According to r2SCAN+rVV10, ZrO2(100) (P42/nmc) covered by TiO2(112) (I41/amd) has a work of separation of 1.19 J/m², a shortest distance across of 1.72 Å and an interface dipole of 1.20 eV. At the r2SCAN+rVV10 level, GaN(100) (F-43m) covered by VN(100) (Fm-3m) (remark: this method failed a lab check: work of separation) shows a work of separation of 2.75 J/m². According to r2SCAN+rVV10 with HSE06 band edges, CuAlO2(01-12) (R-3m) with an Ag2F(10-10) (P-3m1) overlayer (remark: this method failed a lab check: a barrier's change between two metals on one substrate) has an electron barrier of 2.48 eV and a hole barrier of 1.02 eV. According to r2SCAN+rVV10, Ni2Si(101) (Pnma) covered by PtSi(101) (Pnma), lattice match 2 has a work of separation of 3.64 J/m², a shortest distance across of 2.27 Å and a contact potential of 0.0891 eV. At the r2SCAN+rVV10 level, Fm-3m PbS(111) on Fm-3m Rb2PtCl6(111) shows a work of separation of 0.238 J/m², a shortest distance across of 3.29 Å and an interface dipole of -1.03 eV. At the r2SCAN+rVV10 level, Fm-3m RbCl(110) on R-3m RbTmO2(0001) shows a work of separation of 0.162 J/m², a shortest distance across of 3.41 Å and an interface dipole of 0.205 eV. According to r2SCAN+rVV10, K2PtCl4(111) (P4/mmm) covered by KF(100) (Fm-3m) has a work of separation of 0.130 J/m², a shortest distance across of 2.66 Å and an interface dipole of -1.03 eV. According to r2SCAN+rVV10 with HSE06 band edges, BaSrTi2O6(110) (I4mm) [perovskite (100)]/BaSnO3(100) (Pm-3m) has a valence offset (film less substrate) of 0.494 eV and a conduction offset (film less substrate) of 1.21 eV. According to r2SCAN+rVV10, ZrO2(110) (P21/c) covered by WN(10-10) (P-6m2) has a shortest distance across of 1.89 Å and an interface dipole of 1.85 eV. According to r2SCAN+rVV10, HfO2(11-1) (P21/c) covered by ScB2(10-11) (P6/mmm) has a shortest distance across of 1.53 Å and an interface dipole of -0.0563 eV. According to DFT-r2SCAN, BaC6 in P63/mmc (partner: Mg(0001)) has a work of adhesion to Mg(0001) by r2SCAN of 0.87 J/m². According to r2SCAN+rVV10, La2O3(0001) (P-3m1) covered by Al(100) (Fm-3m), lattice match 2 has a shortest distance across of 1.80 Å and an interface dipole of 1.78 eV. According to r2SCAN+rVV10, AgGaS2(101) (I-42d) covered by SnF4(001) (I4/mmm) has a work of separation of 0.189 J/m², a shortest distance across of 2.57 Å and an interface dipole of 1.30 eV. According to r2SCAN+rVV10 with HSE06 band edges, R-3m Ti8C5(0001) on R-3m B6P(0001) (remark: this method failed a lab check: a barrier's change between two metals on one substrate) has an electron barrier of 0.914 eV and a hole barrier of 2.29 eV. At the r2SCAN+rVV10 level, the Ga(010)/monolayer MoSe2 junction shows a unrelaxed work of separation of 0.546 J/m², a spacing of 2.71 Å, a work function of the contact of 4.75 eV and a change of vacuum level on adding the sheet of -0.267 eV. According to r2SCAN+rVV10 with HSE06 band edges, GaN(0001)A (P63mc)/ZrS2(0001) (P-3m1) has a valence offset (film less substrate) of -1.47 eV and a conduction offset (film less substrate) of 0.0608 eV. According to HSE06 + SOC, In0.3125Ga0.6875As0.75Sb0.25/GaAs0.5625Sb0.4375 on InP(001) has an electron barrier from the first layer into the second of 0.274 eV, a hole barrier from the first layer into the second of -0.0788 eV, a calculated first layer's gap of 0.495 eV and a calculated second layer's gap of 0.690 eV. At the r2SCAN+rVV10 level, 2L-ZrNCl (remark: this method failed a lab check: normal stiffness) shows a normal stiffness of 48.8 GPa/nm. At the r2SCAN+rVV10 level, TiN(001) bonded to YPO4(100) (remark: this method failed a lab check: a work of adhesion's change between two substrates) shows a work of separation of 0.790 J/m², a work of adhesion (at most twice the metal's surface energy) of 0.792 J/m² and a contact angle of 124 degrees. At the HSE06 + SOC level, In0.4375Ga0.5625As/AlAs0.625Sb0.375 on In0.375Al0.625As(001) shows an electron barrier from the first layer into the second of 0.749 eV, a hole barrier from the first layer into the second of 0.0870 eV, a calculated first layer's gap of 0.719 eV and a calculated second layer's gap of 1.55 eV. At the DFT-r2SCAN level, the V5B6(111) surface in Cmmm shows a surface energy of 3.31 J/m2. At the DFT-r2SCAN level, Tc2Ti4O in Fd-3m (remark: the crystal is unstable) shows an energy given off on taking up solid Mg of 1.86 eV per Mg atom. According to r2SCAN+rVV10, LaOS(201) (Cmce) covered by SrHfO3(010) (Pnma) has a work of separation of 1.37 J/m², a shortest distance across of 2.02 Å and an interface dipole of -0.548 eV. According to DFT-r2SCAN, AlZnCdNaS4 in I-4 has a strain at the best match to InP(001) that keeps its symmetry of 0.1 %, a smallest cell that fits InP(001) within 2% of 35 Å², a strain at the best simple match to InP(001) that keeps its symmetry of 0.1 % and a strain at the best simple match to InP(001) of 0.1 %. According to r2SCAN+rVV10 with HSE06 band edges, ZnS(110) (F-43m)/GeTe(110) (Fm-3m) has a valence offset (film less substrate) of -1.81 eV and a conduction offset (film less substrate) of 1.31 eV. At the r2SCAN+rVV10 level, Rh(001) on YAlO3(001) (orthorhombic perovskite structure) shows a spacing of 1.89 Å. At the DFT-r2SCAN level, WC-type VN shows a formation energy of -1.35 eV/atom. When VN (fcc, Fm-3m) is measured, the formation enthalpy is -217.1 kJ/mol. At the HSE06 + SOC level, Zn0.6875Cd0.3125Se/Cd0.8125Mg0.1875S on CdS0.8125Se0.1875(001) shows an electron barrier from the first layer into the second of -0.132 eV, a hole barrier from the first layer into the second of 0.744 eV, a calculated first layer's gap of 1.80 eV and a calculated second layer's gap of 2.41 eV. At the r2SCAN+rVV10 with HSE06 band edges level, AlN(10-10) (P63mc) with a NdTe(100) (Fm-3m) overlayer (remark: this method failed a lab check: a barrier's change between two metals on one substrate; 4f levels left out) shows an electron barrier of 2.18 eV and a hole barrier of 3.46 eV. According to r2SCAN+rVV10, BeS(110) (F-43m) covered by HfSiS(001) (P4/nmm), lattice match 2 (remark: this method failed a lab check: work of separation) has a work of separation of 0.230 J/m². At the r2SCAN+rVV10 level, Po(100) (Pm-3m) covered by CoPt(001) (P4/mmm) shows a work of separation of 2.06 J/m², a shortest distance across of 2.59 Å and a contact potential of 0.0238 eV. According to r2SCAN+rVV10, Fm-3m YP(100) on Fm-3m CdO(100) has a shortest distance across of 2.25 Å and an interface dipole of -0.0424 eV.